We ran SevenNet-0 (machine-learned potential) on rhombohedral NaLiTa2O6 (space group R3) and found that its ΔHf is -2.68 eV per atom.

We ran SevenNet-l3i5+D3(BJ) (machine-learned potential) on a free-standing 2D crystal of rhombohedral HfZrN2Cl2 (space group R3m) (1-layer) and found that its ΔHf is -1.93 eV per atom.

We ran DFT-LDA on trigonal Cd5HgS5Se (space group P31m) and found that its ΔHf is -0.66 eV per atom.

We ran DFT (r2SCAN) on Hf6C5 (space group C2/m) (remark: doubtful: it includes the strain energy of another functional's geometry) and found that its ΔHf is -1.09 eV per atom.

We ran PBEsol+D3(BJ) on a free-standing 2D crystal of LaOBiS2 (remark: doubtful: it includes the strain energy of another functional's geometry) and found that its ΔHf is -1.78 eV per atom.

We ran DFT-LDA on a free-standing 2D crystal of monoclinic ordered Hf0.5Zr0.5S2 (space group P2/m) (1-layer) (remark: doubtful: it includes the strain energy of another functional's geometry) and found that its ΔHf is -1.64 eV per atom.

We ran SevenNet-0 (machine-learned potential) on tetragonal ordered Ge0.5Si0.5O2 (space group I4_1md) and found that its ΔHf is -2.12 eV per atom.

When cubic Bi2Ge2O7 (space group Fd-3m) is calculated with rSCAN (remark: doubtful: it includes the strain energy of another functional's geometry), the ΔHf is -1.60 eV per atom.

When monoclinic W2MoS5Se (space group Cm) is calculated with LAK (remark: doubtful: it includes the strain energy of another functional's geometry), the ΔHf is -0.81 eV per atom.

When a free-standing 2D crystal of tetragonal PbSnO2 (space group I-4m2) (1-layer) is calculated with r²SCAN+rVV10, the ΔHf is -1.27 eV per atom.

When Ti4Ni4SnGeSi2 (space group Pm) is calculated with DFT (PBEsol), the ΔHf is -0.72 eV per atom.

We ran DFT (PBEsol) on hexagonal VMo3N4 (space group P6_3/mmc) and found that its ΔHf is -0.79 eV per atom.

We ran DFT (PBE) on triclinic Fe4Pt4NiPd3 (space group P1) and found that its ΔHf is -0.13 eV per atom.

We ran DFT (r2SCAN) on triclinic Mg2Cd2HgTe2Se3 (space group P1) and found that its ΔHf is -0.82 eV per atom.

When trigonal Sn2CGe (space group P3m1) is calculated with DFT-LDA, the ΔHf is 0.70 eV per atom.

We ran rev-vdW-DF2 on a free-standing 2D crystal of monoclinic HfTaSe2Te2 (space group Pm) (1-layer) (remark: doubtful: it includes the strain energy of another functional's geometry) and found that its ΔHf is -0.69 eV per atom.

We ran PET-OMat-S (machine-learned potential) on orthorhombic Pt2GaSb (space group Pmn2_1) and found that its ΔHf is -0.49 eV per atom.

When orthorhombic Mn2CoIrSi2 (space group Pmc2_1) is calculated with revPBE (remark: doubtful: it includes the strain energy of another functional's geometry), the ΔHf is -0.38 eV per atom.

We ran r²SCAN+D4 on monoclinic Cs2Mg2Br3I3 (space group Pm) (remark: doubtful: it includes the strain energy of another functional's geometry) and found that its ΔHf is -1.87 eV per atom.

We ran DFT (PBEsol) on orthorhombic NbHfV2O8 (space group C222) and found that its ΔHf is -2.78 eV per atom.

When Hf2ZrPtS8 (space group P-1) is calculated with PBE+D3(BJ), the ΔHf is -1.30 eV per atom.

We ran DFT (PBEsol) on orthorhombic In5AlP6 (space group Pmm2) and found that its ΔHf is -0.26 eV per atom.

When monoclinic PtPdGeSi (space group P2_1/m) is calculated with RPBE (remark: doubtful: it includes the strain energy of another functional's geometry), the ΔHf is -0.43 eV per atom.

We ran DFT (PBE) on Mn2STe (space group R3m) and found that its ΔHf is -0.24 eV per atom.

We ran DFT (PBE) on orthorhombic MoGeSi (space group Cmcm) and found that its ΔHf is -0.30 eV per atom.

When orthorhombic ordered Si1.5Ge0.5C (space group Imm2) is calculated with SevenNet-l3i5 (machine-learned potential), the ΔHf is 0.08 eV per atom.

We ran PET-OMat-S (machine-learned potential) on rhombohedral In4GaP2As3 (space group R3m) and found that its ΔHf is -0.22 eV per atom.

We ran DFT (PBEsol) on orthorhombic Pd4ZnAl (space group Pmn2_1) and found that its ΔHf is -0.65 eV per atom.

We ran DFT (PBEsol) on tetragonal Nb8Ni2SnSi (space group P422) and found that its ΔHf is -0.20 eV per atom.

In experiments on In2O3 (bixbyite, Ia-3), the formation enthalpy is -926 kJ/mol. We ran MACE-MPA-0+D3(BJ) (machine-learned potential) on In2O3 (space group Pbcn) and found that its ΔHf is -1.79 eV per atom.

Experiment gives GeO2 (phase not stated) a formation enthalpy of -580 kJ/mol, or -2.004 eV/atom (298 K). When GeO2 (space group P6422) is calculated with RPBE (remark: doubtful: it includes the strain energy of another functional's geometry), the ΔHf is -1.31 eV per atom.

We ran RPBE on orthorhombic ordered Mg0.75Zn0.25O (space group Cmmm) (remark: doubtful: it includes the strain energy of another functional's geometry) and found that its ΔHf is -2.20 eV per atom.